Computed values

DFT-PBE predicts that the (001) surface of rutile VO2 (space group P42/mnm) (7.1 Å film) has an E_vac − E_F of 4.8 eV. Experiment gives VO2 (P21/c) a work function of 4.81 eV.

DFT-PBE predicts that an Al_Si center (site 3 of 6) in GeSi₁₁ (space group #115) (dopant: Al, 4.55%) has a calculated largest eigenvalue gap in the neighborhood of the Fermi level of 0.390 eV and a calculated E_gap (HOMO-LUMO) of 0.000 eV.

DFT-PBE gives a Va_Br[0] center in BrHg₂P (space group #160) (cell size N_atoms = 28) a mean outward relaxation of the nearest neighbours around the defect of 0.422 Å and a maximum host-atom displacement of 0.526 Å.

DFT-PBEsol gives B3 titanium carbide an a of 4.690 Å.

SCAN predicts that Sn substituting for Al in AlN (space group Fm-3m) (1 in 16) (remark: doubtful: the moment doesn't fit the electron count, so bands are partly filled on this k-mesh) has a calculated largest eigenvalue gap in the neighborhood of the Fermi level of 2.957 eV and a calculated E_gap (HOMO-LUMO) of 0.000 eV. As measured, undoped AlN (hexagonal) has a band gap of 6.2 eV (300 K, direct).

DFT-PBEsol predicts that Al₅GaN₃P₃ (space group #8) has an a of 12.55 Å, a unit-cell parameter b of 3.478 Å and a unit cell dimension c of 8.507 Å.

PET-OMAD-S (machine-learned potential) gives MoO₄Si (space group #65) a G_Hill of 158.8 GPa and a Young's modulus (Voigt–Reuss–Hill average) of 399.8 GPa.

GLLB-SC gives a 2D sheet of 3R-gallium selenide (1 ML) an orientationally averaged effective hole mass (harmonic average) of 3.033 m₀.